Simulation summary

ZnCrF7 (Imma, No. 74) was studied in r2SCAN+rVV10 (remark: the magnetic order is undecided), where its maximum on-site magnetic moment equals 0.85 μB, its magnetization equals 0.10 T and its energy by which FM order is favored over the best competing order equals 3 meV per magnetic atom.
Within DFT-r2SCAN, VMo6Se8 (P1, No. 1) is found to have a maximum on-site magnetic moment of 1.98 μB, a magnetization of 0.00 T, a Fermi-level spin polarization magnitude of 0.00 % and an energy by which FM order is favored over the best competing order of -5 meV per magnetic atom.
NiW2O7 (P2/c, No. 13) was studied in r2SCAN+U+rVV10, where its maximum on-site magnetic moment equals 1.70 μB, its magnetization equals 0.00 T and its energy by which FM order is favored over the best competing order equals -6 meV per magnetic atom.
Sr5EuYAl(BO3)6 (P1, No. 1) was studied in DFT-r2SCAN (remark: the magnetic order is undecided), where its maximum on-site magnetic moment equals 6.76 μB, its magnetization equals 0.21 T and its energy by which FM order is favored over the best competing order equals 0.0 meV per magnetic atom.
In8Ga6AlMoF32 (P-1, No. 2) was studied in DFT-r2SCAN (remark: the magnetic order is undecided), where its maximum on-site magnetic moment equals 1.69 μB, its magnetization equals 0.05 T and its energy by which FM order is favored over the best competing order equals 0.0 meV per magnetic atom.
Within DFT-r2SCAN, NiFe4Te4 (Pmm2, No. 25) is found to have a maximum on-site magnetic moment of 3.06 μB, a magnetization of 0.00 T, a Fermi-level spin polarization magnitude of 0.00 % and an energy by which FM order is favored over the best competing order of -84.6 meV per magnetic atom.
Ce3CdAlS7 (P63, No. 173) was studied in DFT-r2SCAN (remark: the magnetic order is undecided), where its maximum on-site magnetic moment equals 0.99 μB, its magnetization equals 0.13 T and its energy by which FM order is favored over the best competing order equals 0.0 meV per magnetic atom.
Within DFT-r2SCAN, Ba2BiZnO6 (Fm-3m) is found to have a maximum on-site magnetic moment of 0.15 μB, a magnetization of 0.08 T, a Fermi-level spin polarization magnitude of 78 % and an energy by which FM order is favored over the best competing order of 15 meV per magnetic atom.
Ca3V12O29(BO3) (P1, No. 1) was studied in DFT-HSE06 (remark: the magnetic order is undecided), where its maximum on-site magnetic moment equals 1.48 μB.
Within DFT-r2SCAN, MnNi8Ga7 (Pmmm, No. 47) (remark: the magnetic order is undecided) is found to have a maximum on-site magnetic moment of 3.76 μB, a magnetization of 0.00 T, a Fermi-level spin polarization magnitude of 0.00 % and an energy by which FM order is favored over the best competing order of -1 meV per magnetic atom.
La12ScPd11AgSn11 (Amm2) was studied in DFT-r2SCAN, where its maximum on-site magnetic moment equals 0.14 μB, its magnetization equals 0.01 T and its Fermi-level spin polarization magnitude equals 5 %.
Within DFT-r2SCAN, AgTiTe2 (P3m1) (remark: the magnetic order is undecided) is found to have a maximum on-site magnetic moment of 0.91 μB, a magnetization of 0.11 T and an energy by which FM order is favored over the best competing order of 0.0 meV per magnetic atom.